Simulation summary

r2SCAN+rVV10 predicts that one Zn atom on free-standing monolayer 1H-WSe2 with one W vacancy (where it lands from above) has a Bader effective charge of Zn, positive for electron loss of 0.86 e, a Hirshfeld-partitioned spin magnetization on Zn of 0.05 Bohr magnetons, a total spin magnetic moment of 2 Bohr magnetons and a d_min(Zn–Se) of 2.59 Å.